First-principles data

Q: What does r2SCAN give for a Zn4P6N12S(211) slab in #217 (a half layer of N termination above N and 3 Zn, from the bulk band edges)?
A: The electron affinity χ is 2.43 eV.

Q: What does HSE06 give for a Ti3Ni4Sb4(101) slab in #121 (Sb termination above Ni, from the bulk band edges)?
A: The electron affinity χ is 4.09 eV.

Task: estimate the HSE06 result for the (001) surface of CaLa2MoO6 in P21/c (ending in O over 2 La, from the bulk band edges).
Answer: electron affinity χ 0.64 eV

Task: estimate the r2SCAN result for a B-type Gd2Si2O7(01-1) slab (O termination above O and GdO, from the bulk band edges).
Answer: electron affinity χ 2.19 eV